Simulation summary

| Compound | Case | Method | Remark | ⁶⁷Zn quadrupolar coupling constant C_Q [MHz] |
|---|---|---|---|---|
| reduced-density amorphous InGaZnO4 (ρ = 5.24 g cm⁻³) | Zn atom (bonded to 4 O at 1.89 to 2.10 Å), defect-free, melt-quenched sample 7 | HSE06 on r2SCAN geometries | such values missed their lab check; a learned potential made the glass | 26.1 |